one-shot HSE06 on r2SCAN+rVV10 orbitals and geometries gives a free-standing (111) film of 5 cation layers cut from polar orthorhombic (Pca21) HfO2 (polar axis c, with 1 × (F⁻ added on the positive face and H⁺ added on the negative face) per 45 Å² cell) (remark: not checked against measurements; sensitive to the arrangement of H; the k-mesh can miss a band edge) an electron affinity χ of the positively poled surface, referenced to the bulk conduction band minimum of 2.47 eV and an electron affinity from the bulk CBM at the negative polar surface of 1.04 eV.
r2SCAN+rVV10 gives a free-standing (100) slab of tetragonal (P42/nmc) ZrO2 with 8 cation layers (Miller indices referred to a 3.6 × 3.6 × 5.2 Å cell, 3 H2O adsorbed per 37 Å² surface cell on each side) (remark: not checked against measurements; some molecules are loosely bound and turn easily; sensitive to the arrangement of H; the k-mesh can miss a band edge) an Eea relative to the bulk conduction-band edge (mean of both sides) of 2.01 eV.
one-shot HSE06 on r2SCAN+rVV10 orbitals and geometries predicts that a free-standing (111) film of 5 cation layers cut from polar orthorhombic (Pca21) Hf0.5Zr0.5O2 (polar axis c, Hf and Zr in alternate planes, with 6 H2O taken up on each face per 45 Å² cell) (remark: not checked against measurements; some molecules are loosely bound and turn easily; sensitive to the arrangement of H; the k-mesh can miss a band edge) has an electron affinity χ of the positively poled surface, referenced to the bulk conduction band minimum of 0.02 eV and an electron affinity from the bulk CBM at the negative polar surface of 2.77 eV.